DFT results

* LiIn7V7O28(ClO4) [P1]: r²SCANh formation enthalpy -2.04 eV/atom
* Ca2PtAuC8 [P-6m2]: DFT (r2SCAN) Wulff-averaged surface energy 0.62 J/m2, surface area fraction of the dominant form on the equilibrium crystal shape 65 %, flatness of the equilibrium crystal habit 6.34, elongation of the equilibrium crystal habit 1, ECS sphericity 0.57, ΔE_f (5 nm particle) -0.109 eV/atom
* Sc2InGe2 [P4/mbm], interstitial hydrogen atom: DFT (r2SCAN) binding energy for single-H insertion -0.46 eV, change in cell volume induced by one extra hydrogen atom 4.0 Å3, change in total magnetization of the cell upon insertion of one H atom 0.00 μ_B
* Ge3Si5B20 [P1], (11-1) surface: DFT (r2SCAN) (remark: may be polar) surface formation energy 2.36 J/m2
* LiVO2(OH)2 [P2_1]: r²SCAN+D4 mean atomic volume 10.4 Å3/atom
* Sc3Ni2Si3 [Cmcm], (010) surface, no spin: DFT (r2SCAN) workfunction 3.29 eV
* GeSi2O6 [Pnma]: r²SCAN+rVV10 net spin moment 0.00 Bohr magnetons per atom
* Mo5ReSbTe7 [P1]: DFT (r2SCAN) bulk modulus K 39 GPa